Computed values

With HSE06+BSE, we obtain for double perovskite Ba₂MgUO₆ (+2% biaxial strain parallel to (111)) (remark: doubtful) a lowest direct exciton binding energy of 1.629 eV.

With r²SCAN, we obtain for RhGa [P213] (+1% biaxial strain in the (001) plane) a calculated density of 10.10 g/cm³, a mean nearest-neighbor separation of 2.522 Å, a d_min(Ga–first shell) of 2.522 Å, a longest Ga–X distance (X = first-shell neighbor) of 3.017 Å and a (001) out-of-plane strain of -0.951 %.